Crystal, Space group, System, Theory, Remark, Result, measured
YAgTe2, "P2_12_12_1, #19", -, HSE, -, lattice parameter a 4.580 Å; unit-cell parameter b 7.170 Å; cell parameter along the c axis 14.64 Å; density 6.245 g cm⁻³; mean nearest-neighbor separation 2.914 Å; mean Y–neighbor distance (9 nearest neighbors) 3.293 Å, "YAgTe2 (trigonal, CuScS2 type, P3m1): density 6.6 g/cm³ (X-ray)"
base-centered orthorhombic (BCO) NiTi, -, -0.5% biaxial strain in the (001) plane, GGA-PBEsol, -, D(E) averaged from about 0.2 eV below to about 0.2 eV above EF 0.689 states/eV per atom; average Fermi velocity 2.117 10⁵ m/s; E_strain 0.369 meV per atom; avg. in-plane stress (+ = tension) -0.982 GPa, -
rhombohedral BaBiO3, "R-3, #148", -, HSE, doubtful: the cell's symmetry or starting geometry may have kept it from a lower structure, "calculated direct gap Eg,dir 2.088 eV", -
Cu3SbTe3S, "R3m, #160", -, GGA-PBEsol, -, formation energy per atom -0.05 eV/atom, -
Nb6RhGa, Pm-3, -, PET-OMat-S (machine-learned potential), -, average volume per atom 17.4 Å3/atom, -
SrPdCu2, "R-3m, #166", -, r²SCAN, -, average Fermi velocity 6.764 10⁵ m/s; orientationally averaged unscreened plasma frequency 5.613 eV; Drude ħω_p (ab-plane component) 6.340 eV; Drude ħω_p (c-axis component) 3.756 eV; directionally averaged resistivity–mean free path product 12.75 10⁻¹⁶ Ω m²; in-plane ρ0 × λ (⊥ c) 10.12 10⁻¹⁶ Ω m², -
AgCuAl6, "Fm-3m, #225", -, EAM (force field), -, bulk modulus K 106 GPa, -
PtAu5, "C2/m, #12", at 12 GPa, GGA-PBEsol, -, average volume per atom 15.8 Å3/atom, -
ilmenite-type ZnTiO3, "R-3, #148", -, r²SCAN, -, formation energy per atom -2.66 eV/atom, "formation enthalpy -309.1 kcal/mol, or -2.681 eV/atom (298 K)"
InGeS3, "P-31m, #162", -, r²SCAN+rVV10, -, formation energy per atom -0.58 eV/atom, -
Al2NP, "Pmc2_1, #26", -3% biaxial strain in the (010) plane, r²SCAN, -, lattice parameter a 3.363 Å; unit-cell parameter b 6.181 Å; cell parameter along the c axis 5.449 Å; density 2.901 g cm⁻³; mean nearest-neighbor separation 2.000 Å; d_min(Al–first shell) 1.889 Å, -
ordered Cs0.5Rb0.5AgSe, "P4mm, #99", -, r²SCAN, doubtful, low-frequency dielectric constant 12.5, -